Computed values

revPBE+D3(BJ) run on BiSbTe3 in R3m, 2D sheet, 3-layer (remark: doubtful) finished: IP = 4.70 eV
DFT (PBEsol) run on Ga2AlPAs2 in Imm2, (010) surface, 11.9 Å film finished: IP = 5.16 eV
DFT (PBE) run on GaS, 2D sheet finished: IP = 6.05 eV
rVV10 run on ZrTiP2Cl2 in Pm, 2D sheet, 3-layer (remark: doubtful) finished: IP = 6.51 eV
PBE+D3(BJ) run on In2Ga3PAs4 in I-4m2, (100) surface, 6.1 Å film finished: IP = 4.92 eV
PBE+D3(BJ) run on orthorhombic tridymite (SiO2) in C2221, (1 1 0) surface, 13.2 Å thick layer finished: IP = 6.51 eV [lab value: SiO2 (amorphous): ionisation energy 9.4 eV]
PW91 run on tetradymite-type Sb2SeTe2, 2D sheet, 2-layer finished: IP = 4.77 eV
HSE06@PBE run on monoclinic HfO2 (0 1 0), 5.2 Å thick layer finished: IP = 5.07 eV
DFT-LDA run on GeSb2Se4 in R3m, 2D sheet, layer number N = 1 (remark: doubtful) finished: IP = 5.93 eV
r2SCAN meta-GGA run on B4N3P (0 1 0) in Cm, 5.5 Å thick layer (remark: doubtful: the cells may differ in a second way, such as a distortion that only some of them made, so their differences needn't come from the stated change) finished: IP = 5.93 eV
HSE06@PBE run on MgCdSe2 (11-20) in R3m, 8.6 Å thick layer finished: IP = 6.57 eV
DFT (PBEsol) run on LaYO3, (010) thin film, thickness: approx. 8 Å, indexing: ordered cell finished: IP = 4.29 eV
HSE06@PBE run on Al3As2Bi (1 0 0) in I-4m2, 10.4 Å thick layer finished: IP = 4.85 eV
DFT (PBE) run on α-quartz GeO2 (0001), 9.5 Å thick layer finished: IP = 8.22 eV
PBEsol+D3 run on 4H-SnS2, 2D sheet, 2-layer (remark: doubtful) finished: IP = 6.55 eV [lab value: SnS2 (P-3m1): ionisation energy 6.44 eV (single crystal, 300 K, slight surface contamination, possible band bending, XPS)]
revPBE run on ZnSiO3 (1 0 0) in C2/m, 10.0 Å thick layer finished: IP = 6.23 eV
SCAN run on zinc-blende SiGe in F-43m, (110) surface, 9.9 Å film, hydrogen-capped finished: IP = 4.76 eV
HSE06@PBE run on Bi2Sb2Se3Te3 in Cm, sheet, 3 layers (remark: doubtful) finished: IP = 5.50 eV
HSE06 hybrid DFT run on AgCl, (001) thin film, ca. 11 Å thick, outermost silver exchanged for sodium finished: IP = 5.65 eV
PBE+D3(BJ) run on Ga2AlAs3 (11-20) in P3m1, 8.0 Å thick layer finished: IP = 5.08 eV
HSE06@PBE run on In2SeS in Cm, 2D sheet, 2-layer (remark: doubtful) finished: IP = 6.17 eV
PBE+D3(BJ) run on AsSbSeTe2 in R3m, 2D sheet, 2-layer finished: IP = 4.73 eV
rVV10 run on CaFCl in P3m1, 2D sheet, layer number N = 1 (remark: doubtful) finished: IP = 6.21 eV
PBE0@PBE run on WMoSeTe3 in Pm, sheet, 3 layers (remark: doubtful) finished: IP = 5.49 eV